DFT results

Formula & Space group & Method & Remark & Result \\
\hline
BiSe2 (bismuth diselenide) & C2/m, No. 12 & r²SCAN+rVV10 & - & gap slope with pressure -78.8 meV/GPa; theoretical gap slope with log volume 2.42 eV; theoretical least direct gap slope with log volume 2.61 eV; hydrostatic bulk modulus 30.6 GPa \\
orthorhombic perovskite SmRhO3 & - & r²SCAN & 4f levels left out & gap slope with pressure 5.7 meV/GPa; theoretical gap slope with log volume -1.16 eV; theoretical least direct gap slope with log volume -1.20 eV; hydrostatic bulk modulus 202 GPa \\
Y2NiAlO6 & P2_1/c, No. 14 & r²SCAN+U & - & gap slope with pressure 5.2 meV/GPa; theoretical gap slope with log volume -0.98 eV; theoretical least direct gap slope with log volume -1.44 eV; log moment slope with log volume 1.78; hydrostatic bulk modulus 188 GPa \\
La3AuGeS7 & P6_3, No. 173 & r²SCAN & - & gap slope with pressure -23.9 meV/GPa; theoretical gap slope with log volume 1.58 eV; theoretical least direct gap slope with log volume 1.61 eV; hydrostatic bulk modulus 66.0 GPa \\
SrSnV2O8 & P-3m1, No. 164 & r²SCAN & - & gap slope with pressure 27.2 meV/GPa; theoretical gap slope with log volume -2.11 eV; theoretical least direct gap slope with log volume -2.06 eV; hydrostatic bulk modulus 77.5 GPa \\
pseudocubic Si3P4 & P-43m, No. 215 & r²SCAN & - & gap slope with pressure -37.9 meV/GPa; theoretical gap slope with log volume 2.98 eV; theoretical least direct gap slope with log volume 2.48 eV; hydrostatic bulk modulus 78.5 GPa \\
Pb3Fe2(PO4)4 & P2_1/c, No. 14 & r²SCAN+U & - & gap slope with pressure 5.7 meV/GPa; theoretical gap slope with log volume -0.47 eV; theoretical least direct gap slope with log volume -0.55 eV; log moment slope with log volume 0.02; hydrostatic bulk modulus 81.9 GPa \\
maricite-type AgMgVO4 & - & r²SCAN & - & gap slope with pressure 3.0 meV/GPa; theoretical gap slope with log volume -0.31 eV; hydrostatic bulk modulus 106 GPa \\